r²SCAN gives La2Rh5Ga2Sn [P4/mbm] a shortest Rh–Ga bond length of 2.48 Å, a shortest Rh–Sn bond length of 2.86 Å and a shortest La–Ga bond length of 2.88 Å.
r2SCAN+rVV10 predicts that Cd₂Cs₂MgTe₄ [C2/m] has an electron effective mass along the b axis of 0.24 mₑ, an electron effective mass at 4° from the c axis of 1.1 mₑ and a m_e* at 4° from the (100) plane normal of 2.7 mₑ.
r²SCAN gives CrNp2S6 [P21/c] a computed band gap including spin-orbit coupling of 0.00 eV.
r2SCAN+rVV10 gives Zr3Br2Cl4 [P3m1] an effective hole mass parallel to the ab plane of 0.45 mₑ.
r²SCAN predicts that BaFeAgP [P4/nmm] has a resistivity × MFP, worst axis of 66.2 ×10⁻¹⁶ Ω m².
r²SCAN gives CeThPu2P4 [P2/m] a ΔH_f of -1.67 eV atom⁻¹.
r2SCAN+rVV10 gives CaGeSe₂ [Pm] a hole effective mass along the b axis of 0.29 mₑ, a valence-band hole effective mass at an angle of 16° to a of 0.31 mₑ and a valence-band hole effective mass at an angle of 16° to the reciprocal axis c* of 0.64 mₑ.
r2SCAN+rVV10 predicts that La₂Li₃PaSe₆ [C2/m] has a magnetic moment of 0.00 μB per atom.